| crystal | symmetry | case | method | remark | isotropic HFCC of ²⁹Si [MHz] | A_dip(²⁹Si) (A∥ = A_iso + 2A_dip) [MHz] |
|---|---|---|---|---|---|---|
| diamond cubic Si | Fd-3m | Al on Si's site next to interstitial O, charge 0, spin 1/2, about Cs symmetry, nucleus: Si with 4 Si at 2.31 to 2.36 Å, 2.31 Å from the atom with the most spin | r²SCAN on HSE06 geometries | this charge is never the stable one; probably depends on the cell's size; sensitive to the k-mesh; rough, as it's sensitive to the k-mesh; the isotropic part lacks core polarization | -5.11 | -4.01 |
| 4H-silicon carbide | - | P_Si-V_Si associate, 4H polytype, charge 0, spin 3/2, on the hexagonal site of Si and the quasi-cubic site of Si, about Cs symmetry, nucleus: Si with 4 C at 1.84 to 1.90 Å, 3.71 Å from the atom with the most spin, mean of 2 alike | HSE06 hybrid DFT | the isotropic part lacks core polarization | 9.79 | -0.23 |